First-principles data

Pt at the Ru position (site 1 of 3) in Ru7B3 [P6_3mc] (sublattice concentration 1/28) was studied in DFT-PBEsol, where its energy of substitution equals 0.19 eV.
the (11-20) MgCd3S3Se surface [P3m1] (film 4.1 angstroms in thickness) was studied in DFT (LDA) (remark: doubtful: it includes the strain energy of another functional's geometry), where its γ_surf equals 0.45 J/m2.
Within DFT-r2SCAN, Hf at the Ca position in CaRuZn [C2/m] (sublattice concentration 1/12) is found to have an a-axis length of 9.246 Å, a unit-cell parameter b of 5.384 Å, a length of lattice vector c of 5.172 Å, an average bond length at the dopant site (16 nearest neighbors) of 3.108 Å and a relative change in volume per atom of -1.019 %.
Cd substituting for Zn in ScPt6Zn [P4/mmm] (1 in 4) was studied in DFT-r2SCAN, where its DOS within ~0.4 eV of EF equals 0.681 states/eV per atom.
Within r²SCAN-L, Ni substituting for Pd in Zr2PdAu3 [P4mm] (1 in 4) is found to have a DOS within ~0.4 eV of EF of 0.438 states/eV per atom.
A two-dimensional crystal of In2PbF4 [I4/mmm] (number of layers: 1) was studied in rVV10, where its cleaving energy equals 0.45 J/m2.
Within HSEsol, a two-dimensional crystal of As2SSe2 [R-3m] (number of layers: 1) is found to have a theoretical smallest direct gap of 1.477 eV.
the (100) MgHgTe2 surface [Pmn2_1] (film 9.2 angstroms in thickness) was studied in DFT-r2SCAN, where its γ_surf equals 0.26 J/m2.
Within vdW-DF-C09, a neutral Ga-on-P antisite (site 3 of 6) in In2Ga2P3As [Pm] (32-atom cell, from the pure elements) (remark: doubtful: it includes the strain energy of another functional's geometry) is found to have an energy of formation of 1.91 eV.
Within HISS+SOC, PbZnTe2 [P3m1] is found to have a theoretical VBM–CBM gap of 0.57 eV.
the (110) Ta8Nb surface [I4/mmm] (film 13.9 angstroms in thickness) was studied in mBEEF (remark: doubtful: it includes the strain energy of another functional's geometry), where its γ_surf equals 2.44 J/m2.
ZrHf3TaCo [Imm2] was studied in DFT-HSE06, where its theoretical VBM–CBM gap equals 0.00 eV.